First-principles data

Br4HgRa (I4_1/amd) by r2SCAN+rVV10 shifted to the HSE06 gap -> ordinary-ray index of refraction at a wavelength of 589 nm 1.86, nc(589 nm) 1.98
AsCdNaO4 (Pnma) by DFT (r2SCAN) -> bulk elastic modulus 80 GPa
CaSi3Zn4 (P4/mmm) by DFT (r2SCAN) -> interband ε2 at 0.5 eV 45, interband ε2 at 0.75 eV 20, interband ε2 at 1 eV 9.9, interband ε2 at 1.25 eV 9.3, interband ε2 at 1.5 eV 16, interband ε2 at 2 eV 29
IrO6Pd2 (Pnnm) by DFT (r2SCAN) -> shear modulus 91.6 GPa, Young's modulus E 239 GPa, Poisson ratio 0.31, crystal density 8.71 g/cm^3, K 204 GPa, universal anisotropy index A^U 1.4
Ag2O8PdS2 (P-1) by DFT (r2SCAN) -> elastic stiffness C24 -2.4 GPa, elastic stiffness C25 5.0 GPa, elastic stiffness C26 1.3 GPa, elastic stiffness C34 0.8 GPa, elastic stiffness C35 7.2 GPa, elastic stiffness C36 5.2 GPa
O2TeV (C2/m) by r2SCAN+U+rVV10 -> minimum vanadium–oxygen bond distance d_min 1.87 angstrom, NN Te–Te separation 2.94 angstrom
uklonskovite (NaMg(SO4)F·2H2O) by DFT (r2SCAN) -> electric field gradient (EFG) Vzz at fluorine nuclei 3.28 ×10²¹ V/m², EFG asymmetry (F) 0.58
CsCaYBr6 (P-31c) by r2SCAN + spin-orbit coupling -> energy separation of the spin-split valence bands 0.00 meV, valence-band spin-splitting strength αv 0.00 eV Å, spin splitting of the conduction band 0.00 meV, coefficient α of the linear-in-k spin splitting in the conduction band 0.00 eV Å
TlHSeO4 (P21/m) by hybrid DFT (HSE06) -> calculated Eg (direct) 5.13 eV, calculated band gap including spin-orbit coupling 4.98 eV, calculated smallest same-k valence-to-conduction gap with SOC 4.98 eV
CaMg2O8Rh3 (R3m) by hybrid DFT (HSE06) -> calculated band gap 0.1 eV
F2NpO3 (C2/m) by r2SCAN+rVV10 shifted to the HSE06 gap -> nb(589 nm) 1.73, principal index of refraction at λ = 589 nm with vibration direction 32° from c 1.98, refractive index at 589 nm in a direction 35° from the a axis 3.49
AlBi2K3 (Ibam) by r2SCAN+rVV10 -> abs(CQ) for Bi 411 MHz, position of the highest-frequency peak in the bismuth NQR spectrum 68.3 MHz